First-principles data

Task: estimate the r2SCAN result for a self-trapped hole (STH) in Ba₃Ti₂O₇ in Fmm2.
Answer: self-trapping energy E_ST 0.47 eV, height of the level above the top of the valence band 1.36 eV, strain energy of the distorted lattice 0.89 eV and hopping energy barrier E_hop 0.15 eV